Calculated properties

According to LDA, 2H-molybdenum ditelluride (space group P63/mmc, #194) (biaxial ε∥ = +1.5%, (11-20) plane) (remark: doubtful) has an electron effective mass m* of 0.47 m0.
According to rVV10, C3H5AuFN (space group P21/m, #11) has an electron effective mass m* of 1.66 m0.